* CGe2Pb3Si2 (Cm): DFT (r2SCAN) formation energy 0.51 eV/atom
* RhPd₃ (I4/mmm, No. 139): DFT (r2SCAN) ρ 11.87 g/cm^3, ⟨d_NN⟩ 2.738 Å, a-axis length 3.873 Å, unit-cell parameter c 7.874 Å, mean Pd-site bond distance (CN = 12) 2.754 Å
* Zr₂InN (R3m, No. 160): DFT (LDA) average DOS within approximately ±0.2 eV of the Fermi level 0.438 states/eV per atom, average v_F 3.788 10⁵ m/s
* β-yttrium pyrosilicate (C2/m, No. 12), +1.5% biaxial strain in the (100) plane: vdW-DF3-opt2 E_strained − E_unstrained 3.282 meV atom⁻¹, mean in-plane normal stress in the tension-positive convention 2.772 GPa
* Ta2Pb2CGe3 (Pmm2): MS2 average DOS within approximately ±0.2 eV of the Fermi level 0.457 states/eV per atom
* NbOCl₂Br (C2/m, No. 12), at 8 GPa: r2SCAN+D3(BJ) lowest zone-centre optic mode frequency (negative when imaginary) 22.23 cm^-1
* Na₄H₄TeSSe₂ (Cm, No. 8): DFT (r2SCAN) lowest zone-centre optic mode frequency (negative when imaginary) 46.56 cm^-1, average ε_∞ 3.562, n_∞ (orientational average) 1.887
* LiCaP (P6₃/mmc, No. 194): TPSS direction-averaged hole mass m_h (harmonic mean) 0.274 m0